First-principles data

PBEsol ΔSCF on r²SCAN+rVV10 geometries run on clean (110)-oriented In0.5Ga0.5As surface, surface As atom (bonded to 2 Ga and In, and to O of the adsorbate; 0.5 Å below the adsorbate-free surface's top heavy atom) beside reacted H2O2 (split into OH (on As) and OH (on Ga)), at a coverage of 0.69/nm² (remark: its lab check passed, but had no case like this; the alloy is an ordered stand-in; its calibration, in a metal, may not carry over; other products may be lower) finished: BE(As 3d5/2) relative to E_vac of the surface prior to adsorption (single-line experimental calibration) = 46.65 eV
HSE06 ΔSCF on r²SCAN+rVV10 geometries run on (100)-oriented Si0.5Ge0.5 with a bare surface (tilted dimers, p(2×2) superstructure), As atom (in AsH2; bonded to 2 H, and to Si of the surface) of reacted AsH3 (split into AsH2 (on Si) and H (on Si)), at a coverage of 0.82/nm² (remark: its lab check passed, but had no case like this; one random arrangement of the alloy; its calibration, in a metal, may not carry over; other products may be lower) finished: BE(As 3d5/2) relative to E_vac of the surface prior to adsorption (single-line experimental calibration) = 46.24 eV